| Formula | Symmetry | System | Theory | Remark | Result |
|---|---|---|---|---|---|
| monoclinic HfO2 | P21/c | Al on Hf's site next to interstitial H, charge -2 | r2SCAN | - | q_Bader(O) at 2.8 Å from the defect centre (mean of 2 atoms, higher-valued of 2 distinct sets there) -1.33 e; Bader atomic charge at a single O site (distance to defect centre: 2.9 Å) -1.37 e; Bader atomic charge at a single O site (distance to defect centre: 3.5 Å) -1.42 e; O Bader charge averaged over 2 atoms of the type with the lower signed value among 2 types 3.7 Å from the defect center -1.38 e; Bader charge on a single O atom at 3.7 Å from the defect centre, the higher of 2 distinct values there -1.29 e; Bader atomic charge at a single Hf site (distance to defect centre: 3.8 Å) 2.60 e |
| gas-phase dissociative ionization e⁻ + ZnEt2(OMe2) → ZnEt2 + Me2O⁺ + 2 e⁻ | - | - | r²SCAN-D4//ωB97X-D3(BJ) | not checked against measurements | 0 K thermochemical threshold energy 9.75 eV |
| gas-phase dissociative electron attachment e⁻ + InMe2(NC4H8) → InMe(NC4H8)⁻ + CH3 | - | ligand: pyrrolidino | r²SCAN-D4//ωB97X-D3(BJ) | not checked against measurements | 0 K thermochemical threshold energy 0.85 eV |
| LaOs2Si2 | I4/mmm | single-crystalline, (100) top surface, in-plane current with I ⟂ [010], specularity parameter p = 0 at all surfaces | r²SCAN + a Boltzmann size-effect model | not checked against measurements; its bulk resistivity comes from a calculation that missed its lab check | line resistivity at 295 K (5 nm CD, aspect ratio 1) 27.9 μΩ cm; line resistivity at 295 K (10 nm CD, aspect ratio 1) 19.1 μΩ cm; line resistivity at 295 K (20 nm CD, aspect ratio 1) 14.9 μΩ cm |
| a-InGaZnO (In:Ga:Zn = 3:1:2) | - | In atom (bonded to 6 O at 2.06 to 2.42 Å), defect-free, melt-quenched sample 1 | LAK on r²SCAN geometries | such values missed their lab check, which had only other elements; a learned potential made the glass | indium-115 quadrupolar coupling C_Q -228 MHz |
| a-SiO2 (4.1 OH/nm²) | - | bis(ethylcyclopentadienyl)ruthenium adsorbed on a full inhibitor layer of butyltrihydroxysilane (bound by Si(nBu)(OH)3 + H* → SiC4H11O2* + H2O; 2.8 per nm²), 1.45 nm² periodic slab model | r²SCAN+rVV10 | not checked against measurements; one patch of a glass that a learned potential made; the slab has a lower form | non-dissociative adsorption energy (negative if bound) -0.88 eV |
| surface reaction RhCl2(ads) + H(ads) → RhCl(ads) + HCl(ads) on Rh(111) | - | - | rev-vdW-DF2 | this method missed its lab check; only an estimate, as no saddle converged | activation barrier with respect to the separately adsorbed reactants 1.76 eV |
| TiAl3 | I4/mmm | boron interstitial (B_i), most stable site, B taken from α-rhombohedral B | r²SCAN+rVV10 on rescaled r²SCAN geometries | not checked against measurements | dissolution energy neglecting zero-point vibrations 0.93 eV |
| rock salt GaN with Ca on 8.33% of the cation sites and Zr on 8.33% of the cation sites | - | stress-free, one quasi-random Ga40Ca4Zr4N48 cell | r²SCAN+rVV10 | - | effective coordination number of N 4.4; average first-shell bond length of N 2.065 Å |
| vacant O site with 2 neighboring Hf exchanged for 2 Al near the boundary between an amorphous HfO2 film and the underlying amorphous In2O3 | - | in the amorphous HfO2, 1.0 Å away from interface 1 | HISS | one site in one model; shallow levels aren't counted | stable charge state q at EF = EV (amorphous In2O3) 2 e; stable charge state at the CBM of amorphous In2O3 0.00 e |
| amorphous In-Ga-O with In:Ga = 1:1 | - | In atom (neighbours O at 2.11, 2.12, 2.24, 2.25, 2.25, 2.41 and 2.52 Å; nearest metal Ga at 3.01 Å; 4.79 Å from the defect) at an O vacancy (charge +1; the missing O was bonded to 3 In and 1 Ga; nearest metals In at 2.1 Å, In at 2.2 Å, In at 2.5 Å, Ga at 3.2 Å and Ga at 3.2 Å) | LAK on r²SCAN geometries | not checked against measurements; a learned potential made the glass; the isotropic part lacks core polarization; this form is never the stable one in HSE06 | A_iso(¹¹⁵In) 124 MHz; principal value of A(¹¹⁵In) with the smallest magnitude 121 MHz; intermediate-magnitude principal value of the ¹¹⁵In hyperfine tensor 121 MHz; largest-magnitude principal value of the ¹¹⁵In hyperfine tensor 129 MHz |
| OsAl | Pm-3m | H_i migration | RPBE on rescaled r²SCAN geometries | not checked against measurements | 3D migration energy barrier Em without zero-point correction 0.24 eV; migration energy Em for three-dimensional diffusion including r2SCAN ZPE 0.19 eV |